DFT results

Si: the Si(001) surface with 2 F and 2 O added, structure 0649e8 by PBEsol -> E − E_start -1.74 eV